one Cl2 molecule on free-standing monolayer h-BN with a ten-atom hole (two fused rings) whose 8 rim atoms each carry one H, the relaxed defect's two sides differ, and one is called the upper by RPBE-D3(0) on r2SCAN+rVV10 geometries (remark: r2SCAN+rVV10 missed its lab check on the few such cases measured; the molecule can also react with the sheet; partly strain, at r2SCAN+rVV10's lattice constant) → barrier to pass through the sheet from its physisorption well on the upper side 0.20 eV, activation energy Ea from the in-pore minimum to the highest point of the crossing path 0.104 eV
one Ne atom on free-standing monolayer 1H-MoS2 with O in place of one S of the upper face by r2SCAN+rVV10 (remark: r2SCAN+rVV10 missed its lab check on the few such cases measured; bonds of the sheet break open; new bonds form within the sheet; assumes that the spin changes freely) → barrier to pass through the sheet from its physisorption well on the upper side 8.51 eV